Calculated properties

We ran r2SCAN meta-GGA on C-site O (O(C)) in 3C-silicon carbide (q = +2) and found that its isotropic on-site force constant of O is 8.5 eV/Å².

We ran r2SCAN meta-GGA on an O interstitial (Oᵢ) in cubic boron nitride (q = -2) and found that its isotropic on-site force constant of O is 45.2 eV/Å².